Simulation summary

DFT (PBEsol) gives a (001)-oriented surface of orthorhombic TaCo2B4 (space group Immm) (6.2 Å thick) a surface formation energy of 2.89 J/m2.

r2SCAN meta-GGA predicts that Ti substituting for Al (site 3 of 3) in Zn2InAl3O8 (space group P1) (1 in 6) (remark: doubtful: the moment doesn't fit the electron count, so bands are partly filled on this k-mesh) has a net spin magnetization integrated over the cell of 0.695 μ_B and a largest local spin magnetic moment μ_spin of 0.581 μ_B.